Computed values

r2SCAN meta-GGA gives a neutral vacancy on the C sublattice (V$_{\mathrm{C}}$) in rock-salt TaC (32-atom host supercell, Ta-rich regime) (remark: doubtful) an energy of formation of -0.61 eV.